Computed values

a 4-layer stack of H-MoTe2 in AbA BcB CaC AbA stacking, sites lettered from the bottom, anions in capitals
functional: r2SCAN+rVV10
vertical distance between the adjacent surface atomic planes of layers 1 and 2, counted from the bottom: 3.567 Å
vertical distance between the adjacent surface atomic planes of layers 2 and 3, counted from the bottom: 3.561 Å
vertical distance between the adjacent surface atomic planes of layers 3 and 4, counted from the bottom: 3.568 Å